DFT results

ωB97X-D3(BJ) predicts that the gas-phase oxygen atom transfer (OAT) reaction of Pt(CH₃)₂(CO) with N₂O forming PtO(CH₃)₂(CO) and N₂ has a length of the newly formed Pt–O bond in the first product of 1.76 Å, a Mayer bond order of the first product's new platinum–oxygen bond of 1.54 and a partial atomic charge (Hirshfeld) on Pt in product 1 of 0.50 e.

ωB97X-D3(BJ) predicts that the gas-phase protolysis Pt(MeCp)(CH3)3 + CH3C(O)OH → Pt(CH3C(O)O)(MeCp)(CH3)2 + CH4 has a length of the newly formed Pt–O bond in the first product of 2.04 Å, a Mayer bond order of the first product's new platinum–oxygen bond of 0.65, a partial atomic charge (Hirshfeld) on Pt in product 1 of 0.55 e, a r_H–C (new bond in product 2) of 1.10 Å and a H–C Mayer bond order in the second product (new bond) of 1.00.

ωB97X-D3(BJ) gives the protonolysis reaction Pt(OH)F₅(g) + H₂O(g) → Pt(OH)₂F₄(g) + HF(g) a length of the newly formed Pt–O bond in the first product of 1.88 Å, a Mayer bond order of the first product's new platinum–oxygen bond of 1.09, a partial atomic charge (Hirshfeld) on Pt in product 1 of 0.92 e, a r_H–F (new bond in product 2) of 0.93 Å and a H–F Mayer bond order in the second product (new bond) of 0.97.